First-principles data

| compound | symmetry | case | method | S at carrier concentration 1e+18 cm⁻³ and T = 300 K [μV K⁻¹] | S at carrier concentration 1e+19 cm⁻³ and T = 300 K [μV K⁻¹] | S at carrier concentration 1e+20 cm⁻³ and T = 300 K [μV K⁻¹] | S at carrier concentration 1e+21 cm⁻³ and T = 300 K [μV K⁻¹] |
|---|---|---|---|---|---|---|---|
| LaZnSn | P6_3/mmc | CB electrons | HSE06 with spin–orbit coupling | -17 | -17 | -17 | -14 |